Computed values

With DFT (r2SCAN), we obtain for the (110) surface of MgZnSiTe4 (I-4) a surface energy of 0.5 J/m2. With r2SCAN, from the optical spectrum, we obtain for ZrTiCo (Pnma) a plasma energy of the free electrons of 2.91 eV. Calculations on Na2Bi4O7 (P-1) with r2SCAN+rVV10 yield a volume of 18 Å³/atom. With Boltzmann equation in PBEsol, we obtain for Sc$_4$Ga$_2$O (I4/mmm) (temperature: 300, grain: 20) a mean width of the phonons, as a share of their frequency, at 300 K by the Boltzmann equation in PBEsol of 1.09 % and a share of the lattice thermal conductivity that is tunnelling between modes at 300 K by the Boltzmann equation in PBEsol of 2.19 %. Calculations on Cu$_2$Sn (P4/nmm) with DFT (r2SCAN) yield a ratio of the second-greatest to the greatest of the three principal plasma energies of 1, a share of sunlight that a flat surface absorbs of 23 %, a plasmonic quality −ε1/ε2 at 1550 nm of 1.54, a reflectance at 1550 nm of 90 % and a contrast of the reflectance between polarisations at 1550 nm of 2 points. Calculations on HfTi2N (C2/m) (spin-orbit: if heavy) with the Boltzmann equation for a metal (on r2SCAN's electron-phonon coupling, with PBEsol's spin-orbit correction) yield a phonon-limited resistivity at 300 K in r2SCAN, with any correction for spin-orbit coupling of 63.88 μΩ cm, a phonon-limited resistivity at 300 K along the best direction in r2SCAN, with any correction for spin-orbit coupling of 53.23 μΩ cm, a ratio of the highest to the lowest resistivity by direction in r2SCAN, with any correction for spin-orbit coupling of 1.84, a mean free path of electrons at 300 K in r2SCAN, with any correction for spin-orbit coupling of 3.3 nm, a Drude lifetime of the electrons at 300 K of 12.2 fs and a resistivity at 300 K of a square wire 8 nm wide in r2SCAN, with any correction for spin-orbit coupling of 73.9 μΩ cm. With TASK, we obtain for AgTaWO$_6$ (Ima2) a calculated excess of the least direct gap over the band gap in TASK of 0.28 eV. With r2SCAN+rVV10, we obtain for In3S (R-3m) a width of the hyperbolic range of photon energy of 0.00 eV, a chroma C* of 2, a lightness L* of 84, a redness a* of 2, a yellowness b* of -1 and a least plasma energy over polarisations of 5.75 eV. With DFT (r2SCAN), we obtain for Pd$_2$Ag (Immm) a density of 11.34 g/cm³, an energy above competing phases of 21 meV/atom, a cohesive energy of 3.72 eV/atom and a states at Fermi level of 0.84 per eV per atom. With r2SCAN+rVV10, we obtain for Zn$_5$SeS$_4$ (I-4m2) a calculated band gap of 2.4 eV. Calculations on the (001) facet of BaLaCuO$_2$(BO$_3$) (P4bm) with DFT (r2SCAN) (remark: may be polar) yield a surface energy of 0.9 J/m2. Calculations on Ti5Tl (R32) with r2SCAN, for the best-conducting or the mean polarisation (remark: above a zero of ε1 at 0.26 eV that is too damped to count) yield an energy of the lowest plasmon for the best-conducting or the mean polarisation of 16.38 eV. Calculations on MoRuBe (Ima2) with r2SCAN+rVV10 yield a volume of 12 Å³/atom. Calculations on chalcopyrite ZnSiAs$_2$ with DD-r2SCANH with spin-orbit coupling yield an excess of the least direct gap over the band gap by DD-r2SCANH of 0.00 eV. Calculations on MgGa$_2$GeN$_4$ (Pmn2$_1$) with DFT (r2SCAN) yield a net moment of 0.0 μB/atom. With DD-r2SCANH with spin-orbit coupling, we obtain for ZnGa$_2$O$_4$ spinel an excess of the least direct gap over the band gap by DD-r2SCANH of 0.19 eV. With DFT (r2SCAN), we obtain for the (102) surface of In2GeS (I-42d) a surface energy of 0.6 J/m2. With DFT (r2SCAN), we obtain for Ag$_2$CdSiSe$_2$S$_2$(100) surface (C2) (remark: may be polar) a surface energy of 0.9 J/m2. Calculations on V$_2$Ga$_5$ (P4/mbm) with DFT (r2SCAN) yield a largest atomic moment of 1.74 μB, a magnetisation of 0.00 T, a size of the spin polarisation at Fermi level of 0.00 % and a lead of parallel spins over the best other order of -125 meV per magnetic atom. Calculations on ABW-type RbAlSiO$_4$ with DFT (r2SCAN) yield a bulk modulus of 49 GPa. With r2SCAN+U, we obtain for LaMoO3 (Pnma) (temperature: 300) a share of the heat-carrying phonons' scattering that is by four-phonon collisions at 300 K by the Boltzmann equation in r2SCAN+U of 7.6 % and a free path beyond which half of the heat is carried at 300 K by the Boltzmann equation in r2SCAN+U of 46.2 nm. Calculations on pyrite-type CdS$_2$ (Pa-3) with DD-r2SCANH with spin-orbit coupling yield an excess of the least direct gap over the band gap by DD-r2SCANH of 0.30 eV. Calculations on the (201) surface of Sc4Sb3Te (Cmmm) with DFT (r2SCAN) yield a surface energy of 0.5 J/m2. With r2SCAN+rVV10, we obtain for Y$_2$Te (I4/mmm) (remark: the magnetic order is undecided) a largest atomic moment of 0.27 μB, a magnetisation of 0.00 T, a size of the spin polarisation at Fermi level of 0.00 % and a lead of parallel spins over the best other order of -2 meV per magnetic atom.